At the DFT-r2SCAN level, the (0001) CoAu₂O₂ surface (space group P3̄m1, trigonal) (non-spin-polarized) shows a specific surface energy of 0.79 J/m².

According to DFT-r2SCAN, the (101) CaRhSi₃ surface (space group I4mm, tetragonal) has a specific surface energy of 1.18 J/m².

At the r2SCAN+rVV10 level, the (011̄1) BaPtSbH surface (space group P3m1, trigonal) shows a specific surface energy of 0.65 J/m².

At the DFT-r2SCAN level, the (11-21) surface of beta-V2N (space group P-31m) shows a specific surface energy of 2.47 J/m².